When Be-substituted 4H-SiC (P63mc, 6.25% of C atoms replaced, dopant density 3.0×10²¹ cm⁻³) (neutral dopants periodically arranged on quasi-cubic sites (4 Si neighbors, symmetry 3m), undoped lattice constants from r2SCAN, SOC omitted) is calculated with HSE06 on r2SCAN geometries (remark: not checked against measurements; another form is close in energy, and other methods may prefer it; the valence band edge is ill-defined), the computed average energy of the lowest minority-spin dopant band in the gap above the VB edge is 0.41 eV, the computed bottom of the lowest minority-spin impurity band in the gap, above the valence band edge is -0.53 eV, the computed maximum energy of the lowest minority-spin defect band in the gap above the valence band edge is 1.03 eV, the occupancy f of the lowest minority-spin impurity band (IB) in the gap is 97 %, the Be site-projected fraction of the lowest minority-channel impurity band in the gap is 26 % and the projected weight on the beryllium dopant's neighbours of the lowest minority-spin impurity band in the band gap is 37 %.
We ran r2SCAN-D4/SMD//B3LYP-D4 on the aqueous cleavage of the Si-O bond of SiF-O at a corner of the cube Si8O12, whose other corners bear H (a cluster model of SiO2) by acid hydrolysis with H3O⁺ (3 further explicit waters, etchant at 1 mol/L, associative path) (remark: this method missed its lab check; probably too high, as the hydronium must stay beside the bond) and found that its Gibbs free energy barrier at 25 °C (largest rise from the reactants or any preceding minimum) is 102.3 kJ/mol and its log10 of the pseudo-first-order Eyring rate constant per bond in s⁻¹ at 25 °C and 1 mol/L etchant is -5.1.
When the etch step (*Si)2SiCl2 + Cl2(g) → (*Si)SiCl3 + *SiCl (Cl2 breaking the Si-Si back bond; once the site has reacted with 1 Cl2) on Si0.5Ge0.5(100)-(2×1), with one Cl on each dimer atom (at the Si that starts bonded to Cl at 2.04, Cl at 2.06, Si at 2.33 and Si at 2.33 Å, whose 2.33 Å bond breaks, 1.22 nm² cell) is calculated with transition-state theory on r2SCAN+rVV10 (remark: this method missed its lab check on barriers; a higher saddle may lie on the way; a lower path may exist; includes the strain of a crowded layer; one random arrangement of the alloy), the log10 of the forward rate per vacant site (s⁻¹) from the gas at a reactant partial pressure of 1 Torr and 25 °C is -11.3, the log10 of the forward rate per vacant site (s⁻¹) from the gas at a reactant partial pressure of 1 Torr and 250 °C is -5.5, the log10 of the forward rate per vacant site (s⁻¹) from the gas at a reactant partial pressure of 1 Torr and 600 °C is -2.3, the log10 of the forward rate constant (s⁻¹) at 25 °C, starting from the adsorbed reactant is -4.9 and the log10 of the forward rate constant (s⁻¹) at 250 °C, starting from the adsorbed reactant is 2.1.
When a Zn atom (neighbours O at 1.88, 1.90 and 1.93 Å; nearest metal Zn at 2.95 Å; 2.45 Å from the defect) at an O vacancy (charge +2; the missing O was bonded to 4 Zn; nearest metals Zn at 1.9 Å, Zn at 2.1 Å, Zn at 2.4 Å, Zn at 2.9 Å and Zn at 2.9 Å) in amorphous In-Zn oxide (In:Zn = 1:3) is calculated with LAK on r2SCAN geometries (remark: such values missed their lab check; a learned potential made the glass), the zinc-67 quadrupolar coupling C_Q is 53.0 MHz and the EFG asymmetry parameter η is 0.32.
We ran optB88-vdW on rev-vdW-DF2 geometries on an ordered monolayer of the carboxylic acid C12H25NO2 (R-COOH → RCOO* + H*, R = 11-aminoundecyl, H* on a surface anion) on pristine (10$\bar{1}$0) face of GaN (areal density 3.04 nm⁻², 1-molecule supercell) (remark: this kind of calculation missed its lab check; such changes were mostly too negative) and found that its work function change upon coating (vacuum level shift, no band bending) is -1.46 eV.
When gaseous HfCp2 (name: bis(cyclopentadienyl)hafnium) is calculated with binary-encounter-Bethe (BEB) theory on G0W0 levels//ωB97X-D3(BJ) (remark: not checked against measurements; a ground state's spin is unsure), the maximum total ionisation cross section by electron impact is 31.4 Å² and the electron ionization (EI) cross-section peak energy is 66 eV.
We ran r2SCAN on HSE06 geometries on B on Mg's site next to Ti on Mg's site in MgO (Fm-3m) (charge +2, spin 1/2, about C1 symmetry, nucleus: Ti with 6 O at 1.97 to 2.15 Å, part of the defect and with the most spin) (remark: transition-metal guests' couplings missed their lab check; the orbital term is left out, and may be large; in a test radical the isotropic part was over 25% off the all-electron value) and found that its dipolar hyperfine constant T for ⁴⁷Ti (A∥ = a$_{iso}$ + 2T) is 16.3 MHz.
We ran r2SCAN+rVV10 on the etch step (*N)2SiF2 + H2O(g) → (*N)SiF2(OH) + *NH (H2O breaking the Si-N back bond; once the site has reacted with 1 HF; the site also has a dative bond to *NH2) on β-phase Si$_{3}$N$_{4}$ (0001) surface functionalized with fluorine at 6.0 atoms/nm² and NH at 6.0 groups/nm² (simulation cell of 1.50 nm²) (remark: other bonds change too) and found that its change in surface-normal dipole per cell with products adsorbed vs. the pre-reaction surface (outward positive) is -0.11 e Å.
When substitutional Sc on the Zr site in monoclinic ZrO$_{2}$ (P2$_{1}$/c) (charge +1, spin 1, about C1 symmetry, nucleus: Sc with 7 O at 2.10 to 2.22 Å, part of the defect, 2.16 Å from the atom with the most spin) is calculated with DD-PBE0 on HSE06 geometries (remark: transition-metal guests' couplings missed their lab check; a lower, rearranged state exists), the a$_{iso}$(⁴⁵Sc) is -11.6 MHz and the b(⁴⁵Sc) (where A$_{∥}$ = a + 2b) is 0.51 MHz.
We ran r2SCAN+rVV10 on an N atom (bonded to 2 C and Ti; one of 2 alike) of intact adsorbed Ti(NMe2)4 on Mo(110), with half a layer of O in threefold hollows (2×1) (coverage 0.89 per nm²) (remark: at best metastable, as a reacted form is lower) and found that its bond distance R(N–C) is 1.45 angstrom, its bond distance R(N–Ti) is 1.93 angstrom and its vertical offset Δz from the highest non-H atom of the pre-adsorption surface is 2.9 angstrom.
When the aqueous equilibrium [Cd(C6H4O2)(H2O)3] ⇌ [Cd(C6H4O2)(OH)(H2O)]⁻ + H2O + H⁺ (ligand, in any protonation state: catecholate) is calculated with PBE0-D3(BJ)/SMD//B3LYP-D4 with no outer waters and a literature proton hydration energy (remark: the same calculation in ωB97M-V/SMD missed its lab check; the method's mean absolute error on like measurements is 4.1 log units), the pK_a at 25 °C is 11.9.
When substitutional vanadium on the In site in InP (optimal growth conditions for doping, V at -1.68 eV and In at -0.52 eV on a chemical-potential scale where the pure elements are 0) is calculated with r2SCAN+rVV10 with HSE06 band edges (remark: the defect may not keep this charge in a larger cell; not checked against measurements), the formation energy E$_{f}$ of the defect with charge +2 for a Fermi level at the top of the valence band is 1.58 eV.
When the band of the Mg-O stretch of OH2 bonded to Mg (one mode per cell) at the reacting site before the step Mg-O-H* + Hf(NMe2)4 → Mg-O-Hf(NMe2)3* + HNMe2 (earlier: MgCp2 binds at O-H and loses Cp as CpH, then H2O replaces the grafted group's Cp with OH, releasing CpH) on OH-terminated α-cristobalite SiO$_{2}$(101) with 4.9 single Si-OH groups per nm² (in-plane cell area of 1.6 nm²) is calculated with r2SCAN+rVV10 (remark: other bonds also changed, which the equation doesn't show), the mean bond length ⟨r⟩ of the stretching bonds is 1.992 angstrom and the bond-parallel Cartesian force constant k$_{∥}$ between the two bonded atoms is 6.4 eV/Å².
We ran HSE06 on the Ta-Mg pair (Ta$_{\mathrm{Hf}}$–Mg$_{\mathrm{Hf}}$) in ordered Hf$_{0.5}$Zr$_{0.5}$O$_{2}$ (Pc) (polar orthorhombic phase, Hf and Zr in alternate (001) planes, charge 0, spin 1/2, about C1 symmetry, nucleus: Mg with 6 O at 2.08 to 2.29 Å, part of the defect, 2.1 Å from the atom with the most spin) and found that its ²⁵Mg nuclear quadrupole coupling constant is 4.31 MHz, its EFG asymmetry parameter η is 0.45, its local spin population from Voronoi analysis is -0.004 electrons, its atomic s spin population ρ$_{s}$ (PAW sphere) is -0.001 electrons and its PAW-sphere p spin population of the atom is -0.001 electrons.
When an SnS-type monolayer of SiTe (uniform polarization reversal at fixed lattice) is calculated with PBEsol (remark: not checked against measurements; the gap closes away from the polar form, so it's sensitive to the k-mesh), the transition barrier between opposite polarization states is 16.05 meV per 4-atom cell.
When the reaction CH2C(C)NCCHN* → CHC(C)NCCHN* + H* on Co/Si-terminated CoSi2(110) is calculated with harmonic transition-state theory on RPBE//rev-vdW-DF2, the lg(k$_{fwd}$/s⁻¹) at 200 °C is 7.6, the lg(k$_{fwd}$/s⁻¹) at 300 °C is 8.6, the lg(k$_{fwd}$/s⁻¹) at 400 °C is 9.3 and the log10(k$_{rev}$/s⁻¹) at 300 °C, per site at unit coverages is 9.8.
We ran harmonic transition-state theory on r2SCAN+rVV10//rev-vdW-DF2 on the reaction Ir(EtCp)(cod)* → Ir(cyclo[CCH2CH2CHCHCH2CH2CH])(EtCp)* + H* on Ir(211) precovered with 7.7 CO per nm² (1.82 nm² cell, cod: 1,5-cyclooctadiene) (remark: the same calculation in rev-vdW-DF2 missed its lab check on clean surfaces' barriers; the barrier may be too high, as the path starts above the reactants' lowest state; any barrier to entering the layer is left out; may be too fast, as any rise to the separated fragments isn't counted) and found that its log10 of the reactive uptake coefficient at 300 °C, excluding site blocking by the layer is -0.4.
We ran r²SCAN on the H-decorated V_O near the interface of Al-doped HfO$_{2}$/SiO$_{2}$ on Si(001) (0.5 Å into the amorphous SiO2 from interface 2, the first interface of SiO2 with HfO2) (remark: one site in one model; the passivant doesn't stay bonded at the defect; not checked against measurements) and found that its H binding energy with respect to the isolated atom, Fermi energy at the conduction-band edge of Si (positive if binding is favourable) is 2.45 eV.
When a surface Ta atom (bonded to 10 Ta, and to Cl and Hf of the adsorbate; level with the adsorbate-free surface's top heavy atom; one of 2 alike) beside the adsorbed product of the step HfCl4 → HfCl3* + Cl* on bare Ta(110) (coverage 0.81 per nm²) is calculated with r2SCAN ΔSCF on r2SCAN+rVV10 geometries (remark: its lab check passed, but had no case like this; the product may have lower forms), the Ta 4f7/2 core-level binding energy (CLBE, Fermi-level reference, aligned to one measured peak) is 21.75 eV, the ΔE$_{B}$(Ta 4f7/2) relative to the substrate line is 0.18 eV, the initial-state contribution to the Ta 4f7/2 core-level shift relative to the substrate peak is 0.20 eV and the final-state term of ΔE$_{B}$(Ta 4f7/2) relative to the substrate peak is -0.02 eV.
We ran r²SCAN on the monoclinic β polymorph of Ga$_{2}$O$_{3}$ (C2/m) with Ga-site Bi doping (site fraction 8.33%, dopant density 3.2×10²¹/cm³) (dopants: neutral and periodic, site neighbors: 6 O, lattice: undoped r2SCAN, SOC: off) (remark: not checked against measurements) and found that its computed mean energy of the in-gap impurity band above the valence band maximum is 1.33 eV, its computed bottom of the impurity band in the band gap, measured from the valence band maximum is 0.87 eV, its computed top of the impurity band in the band gap, measured from the valence band maximum is 1.48 eV, its occupancy of the in-gap impurity band is 100 %, its percentage bismuth character of the dopant-induced band in the gap is 27 % and its contribution of the atoms neighboring Bi to the in-gap impurity band is 60 %.
We ran HSE06 on the Ti-Si pair (Ti$_{\mathrm{Hf}}$–Si$_{\mathrm{Hf}}$) in ferroelectric orthorhombic HfO$_{2}$ (lowest-energy structure taken separately for each charge) (remark: the supercell may bias an open shell's anisotropy; not checked against measurements) and found that its (0/-1) charge transition level above the VBM at -1.5% hydrostatic volume change is 3.906 eV, its (0/-1) charge transition level above the VBM at +1.5% hydrostatic volume change is 3.885 eV, its CTL (0/-1) referenced to the valence band edge, -2% in-plane biaxial strain on (001) is 3.842 eV, its CTL (0/-1) referenced to the valence band edge, +2% in-plane biaxial strain on (001) is 3.947 eV, its (0/-1) charge transition level above the VBM at -1% strain under uniaxial stress along [100] is 3.853 eV and its (0/-1) charge transition level above the VBM at +1% strain under uniaxial stress along [100] is 3.932 eV.
We ran HSE06 + one-dimensional multiphonon theory on Ge on Si's site next to a vacancy of C in 4H-SiC (P63mc) (on the hexagonal site of Si and the quasi-cubic site of C, net spin 1 μB at charge +1 and 0 μB at charge 0) (remark: such values missed their lab check badly, and real capture can be far faster) and found that its hole-capture cross section of the 0 charge state at room temperature, direct multiphonon process is 1.7e-18 cm², its hole-capture cross section of the 0 charge state at 150 K, direct multiphonon process is 7.1e-19 cm², its hole-capture cross section of the 0 charge state at 450 K, direct multiphonon process is 4.8e-18 cm², its direct multiphonon hole capture coefficient at room temperature for the defect in charge state 0 is 1.6e-11 cm³/s and its activation energy of the hole capture cross section near 300 K for charge state 0 is 0.05 eV.
When a bilayer of ZrSSe (S-Zr-Se from the bottom) on ZrSSe (Se-Zr-S from the bottom) in AcB BcA stacking (stacking written from the bottom layer up, anion sites capitalized) is calculated with r2SCAN+rVV10 (remark: not checked against measurements), the energy relative to AcB CaB stacking is 63.29 meV per unit cell and the distance from the top atomic plane of the lower layer to the bottom atomic plane of the upper layer is 3.565 angstrom.
We ran HSE06 ΔSCF on r2SCAN+rVV10 geometries on a surface Ta atom (bonded to 6 O; 3.8 Å below the adsorbate-free surface's top heavy atom) beside intact adsorbed pyridine on amorphous Ta$_{2}$O$_{5}$ with a surface OH density of 4.7 nm⁻² (areal coverage of 0.79 per square nanometer) (remark: its lab check passed, but had no case like this; one small patch, and a learned potential made the glass; the surface is metastable, as it has a lower form; its calibration, in a metal, may not carry over; less sure for a transition metal in a compound) and found that its Ta 4f7/2 core ionization energy (relative to the vacuum level of the surface with no adsorbate, calibrated using one experimental peak) is 31.14 eV.
We ran r2SCAN-D4//ωB97X-D3(BJ) on the gas-phase dissociative ionization e⁻ + Hf(NMe2)3(NSi2H6) → Hf(NMe2)2(NSi2H6) + NMe2⁺ (rearranged) + 2 e⁻ (remark: not checked against measurements) and found that its thermochemical threshold E$_{th}$(0 K) is 9.86 eV.
When substitutional Be on the Al site in alpha-Al$_{2}$O$_{3}$ (charge +1, spin 1, about C1 symmetry, nucleus: Al with 6 O at 1.82 to 1.98 Å, 1.89 Å from the atom with the most spin) is calculated with DD-PBE0 on HSE06 geometries, the ²⁷Al C$_{Q}$ is -2.94 MHz and the local spin population from Voronoi analysis is -0.008 electrons.
When a pair of substitutional iridium (replacing copper) and interstitial hydrogen atoms in Cu (Fm$\bar{3}$m) (108-site supercell, pair separation 4.00 Å, 1 common host neighbor, H coordinated by 6 Cu) is calculated with RPBE on rescaled r2SCAN geometries (remark: not checked against measurements), the E$_{b}$ (positive if bound) is 0.037 eV.
When P at an interstitial site in AlTi$_{2}$C (P6$_{3}$/mmc) (p(P2) = 1 bar, compound formation neglected) is calculated with r²SCAN (remark: not checked against measurements; beyond the dilute limit, so only a formal value), the log10 of the equilibrium concentration of dissolved P in atoms per host atom at 100 °C is 14.0, the log10 of the equilibrium concentration of dissolved P in atoms per host atom at 400 °C is 5.6 and the log10 of the equilibrium concentration of dissolved P in atoms per host atom at 800 °C is 1.8.
When gaseous LaCl2(NHMe) (name: dichloro(methylamido)lanthanum) is calculated with binary-encounter-Bethe (BEB) theory on G0W0 levels//ωB97X-D3(BJ) (remark: not checked against measurements), the maximum total ionisation cross section by electron impact is 18.7 Å² and the electron ionization (EI) cross-section peak energy is 68 eV.
When the intermediate in the aqueous cleavage of the Si-N bond of Si(OH)-NH at a corner of the cage Si4(NH)6, whose other corners bear H (a cluster model of silicon nitride) by F⁻ (3 further explicit waters, etchant at 1 mol/L, associative path; at this point: adduct) is calculated with B3LYP-D4/C-PCM, the Si(central)–N(leaving) bond length is 1.857 angstrom, the new-bond length d(Si–F) is 1.845 angstrom and the ∠(new ligand–central atom–leaving group) is 176 °.
We ran LAK on r2SCAN geometries on an O atom (bonded to 3 Ga; 3.71 Å from the defect) at interstitial H (charge -1; as H on metal; nearest metals Ga at 1.7 Å, Ga at 1.8 Å, Zn at 2.7 Å, Zn at 3.0 Å and Ga at 3.1 Å) in a-Ga-Zn-O (cation ratio Ga:Zn = 2:1) (remark: such values missed their lab check; a learned potential made the glass; usually not the lowest form at this charge) and found that its C_Q (e²qQ/h) of ¹⁷O is 4.84 MHz.
When the band of the Ge-H stretch of GeH bonded to Ge and two Si (one mode per cell) at the reacting site after the step GeH4(g) → GeH3* + H* (at two bonded surface atoms (bare Ge and bare Ge)) on otherwise hydrogen-terminated Si(110) surface (in-plane cell area of 1.3 nm²) is calculated with r2SCAN+rVV10 (remark: not checked against measurements; the product may have lower forms), the IR band intensity per simulation cell (electric field along the surface normal) is 11 km/mol.